Calculated properties

At the DD-r²SCAN level, hafnium-site rhenium in monoclinic hafnium oxide (space group No. 14) (lowest-energy structure taken separately for each charge) (remark: the supercell may bias an open shell's anisotropy; not checked against measurements) shows a slope of the formation energy with tensile biaxial strain in the (001) plane (charge 0) of 70 meV/% and a slope of the formation energy with tensile strain under uniaxial stress along [100] (charge 0) of -11 meV/%. According to rev-vdW-DF2//r²SCAN+rVV10, the removal of one surface atom as SiH(g) on initially bare Si(100), with buckled dimers (p(2×2)), after adsorbing 3.4 H per nm² (1.18 nm² cell) (remark: not checked against measurements; an upper bound) has a removal energy (at the easiest site found, with any ligands taken from the surface) of 6.41 eV. At the r²SCAN+rVV10//rev-vdW-DF2 level, the reaction PF3* → PF2* + F* on Al/Co-terminated CoAl(110) (remark: the same calculation in rev-vdW-DF2 missed its lab check; the slab's lower magnetic state isn't used) shows an activation barrier from the adsorbed reactant of 1.00 eV and an energy of the transition state relative to the gas-phase reactant of -1.37 eV. At the r²SCAN+rVV10 level, HfI4(ads) on dehydrated amorphous SiO2, 1.4 free OH per 100 Å², strained Si exposed (molecularly adsorbed at 0.69 per nm²) (remark: one small patch, and a learned potential made the glass; the surface is metastable, as it has a lower form; at best metastable, as a reacted form is lower in r2SCAN+rVV10) shows a net Bader charge on the adsorbate of 0.07 e and a vacuum level shift on adsorption of 0.22 eV.